{"formula": "tungsten", "sg": "Im-3m, no. 229", "case": "(111) slab, 22.8 Å thick", "xc": "PBEsol", "WF [eV]": 4.27, "experiment": "work function = 4.38 eV ((111) face, thermionic)"}
{"formula": "CoAgAl2 intermetallic", "sg": "P4/mmm, no. 123", "case": "(110) slab, 8.1 Å thick", "xc": "vdW-DF-C09", "WF [eV]": 4.62}